DFT results

The reaction O-BCl2* + NH3 → O-BCl(NH2)* + HCl (co-reactant's ligand exchange; following O-H* + BCl3 → O-BCl2* + HCl; the grafted B is bonded to one O of the surface) on α-cristobalite SiO2(101) with single silanols (one OH per surface Si) at 4.9 per nm² (1.63 nm² supercell) was studied in rev-vdW-DF2//r2SCAN+rVV10 (remark: not checked against measurements; other bonds change too), where its reaction energy from separated reactants to separated products equals -0.38 eV.

The reaction SiH2(g) + H* → SiH3* (insertion in a surface bond) at a surface Ge atom next to Si on Si(001) surface with a 2×1 surface unit cell and H termination (2.36 nm² supercell) was studied in rev-vdW-DF2//r2SCAN+rVV10 (remark: not checked against measurements; a structure isn't fully relaxed), where its E_rxn (product vs. separated reactants) equals -2.87 eV.

Within optB88-vdW//rev-vdW-DF2, the surface reaction CHNH2* → CNH2* + H* on the Al-terminated γ-TiAl(110) surface (remark: not checked against measurements) is found to have a reaction energy with each species adsorbed separately of -0.67 eV.

The reaction C3H8ClSi* + H2O → SiMe3Cl + OH* at a full inhibitor layer of chlorotrimethylsilane (bound by SiMe3Cl → SiC3H8Cl* + ½ H2; 1.9 per nm²) on Ru (0001), bare (surface cell area 1.57 nm²) was studied in optB88-vdW//r2SCAN+rVV10 (remark: r2SCAN+rVV10 missed its lab check on layers' densities and losses; some of the layer's molecules broke further as it was packed; the reference surface relaxed to a lower form; the surface rearranged as it relaxed), where its ΔE, separated reactants → adsorbed products equals -0.40 eV, its reaction energy from the separated reactants to the separated products equals 0.02 eV, its ΔEr for non-interacting reactants going to non-interacting products, with the surface annealed equals -0.19 eV and its gaseous product desorption energy equals 0.42 eV.

Within ωB97M-V//r2SCAN+rVV10, the reaction [C6H6N]* + Hf(MeCp)2Me2 → Me* + [C6H6N]Hf(MeCp)2Me (Hf(MeCp)2Me2 = dimethylbis(methylcyclopentadienyl)hafnium) at a full inhibitor layer of aniline (bound by aniline + OH* → C6H6N* + H2O; 4.2 per nm²), less one molecule per cell, on amorphous HfO2 with 6.7 OH/nm² (surface cell area 1.19 nm²) (remark: not checked against measurements; one patch of a glass that a learned potential made) is found to have a ΔE, separated reactants → adsorbed products of -0.67 eV and a reaction energy from the separated reactants to the separated products of 0.66 eV.

the reaction acac* → CH3C(O)CC(CH3)O* + H* on Al-terminated RuAl(100) (acac: acetylacetonate) was studied in r2SCAN+rVV10//rev-vdW-DF2 (remark: not checked against measurements), where its reaction energy with each species adsorbed separately equals 0.02 eV.

the elementary step cyclo[C(CHCH3)CHCHCHCH]* → cyclo[C(CHCH2)CHCHCHCH]* + H* on the Mo(110) surface was studied in RPBE//rev-vdW-DF2 (remark: not checked against measurements), where its reaction energy with each species adsorbed separately equals -0.67 eV.

Within r2SCAN+rVV10//rev-vdW-DF2, the reaction Ta(N(CH3)2)3(NH2)* → Ta(N(CH3)2)3(NH)* + H* on N-terminated ε-TaN(10-11) (remark: this method puts whole depositions too far uphill) is found to have a reaction energy with each species adsorbed separately of -1.30 eV.